{"formula": "B2 NiAl", "sg": "Pm-3m", "case": "Mo substituting for Ni, 1 in 16", "xc": "r2SCAN", "density of states within about 0.4 eV of the Fermi level [states/eV per atom]": 0.473}
{"formula": "YSn", "sg": "P2_1/m", "xc": "r2SCAN+SOC", "density of states within about 0.4 eV of the Fermi level [states/eV per atom]": 0.515}
{"formula": "Ti3Sn", "sg": "Pm-3m", "xc": "vdW-DF2", "density of states within about 0.4 eV of the Fermi level [states/eV per atom]": 1.638}
{"formula": "ZrIrCo4", "sg": "F-43m", "case": "Ni substituting for Co, 1 in 16", "xc": "HSE06", "density of states within about 0.4 eV of the Fermi level [states/eV per atom]": 0.368, "spin polarisation near the Fermi level [%]": -5.04, "net spin moment of the cell [μB]": 33.24, "largest spin moment on one atom [μB]": 2.183}
{"formula": "ScRu2P2", "sg": "I4/mmm", "case": "neutral Sc monovacancy, calculated in a cell of 25 atoms", "xc": "r2SCAN", "density of states within about 0.4 eV of the Fermi level [states/eV per atom]": 0.377}
{"formula": "NbRhPtCu", "sg": "I-4m2", "xc": "HSE06", "density of states within about 0.4 eV of the Fermi level [states/eV per atom]": 0.330}
{"formula": "VPt12Pd3", "sg": "P4/mmm", "case": "Au incorporated on the Pt sublattice (site 3 of 5), 2.08% Au substitution", "xc": "r2SCAN", "density of states within about 0.4 eV of the Fermi level [states/eV per atom]": 1.285}
{"formula": "Y5As3", "sg": "P-31m", "xc": "r2SCAN", "density of states within about 0.4 eV of the Fermi level [states/eV per atom]": 0.669}
{"formula": "Y2Pt2Sn", "sg": "P4/mbm", "case": "Ag incorporated on the Pt sublattice, 1 in every 12 substituted", "xc": "r2SCAN", "density of states within about 0.4 eV of the Fermi level [states/eV per atom]": 0.466}
{"formula": "FeCoPdNi", "sg": "P4mm", "xc": "r2SCAN", "density of states within about 0.4 eV of the Fermi level [states/eV per atom]": 0.868, "spin polarisation near the Fermi level [%]": -67.86, "largest spin moment on one atom [μB]": 3.023}
{"formula": "D0c Pt3Al", "case": "Ni incorporated on the Pt sublattice (site 1 of 2), 1 in every 24 substituted", "xc": "r2SCAN+rVV10", "density of states within about 0.4 eV of the Fermi level [states/eV per atom]": 0.522}
{"formula": "orthorhombic tungsten diphosphide", "case": "Ag incorporated on the W sublattice, 12.5% Ag substitution", "xc": "r2SCAN", "density of states within about 0.4 eV of the Fermi level [states/eV per atom]": 0.251}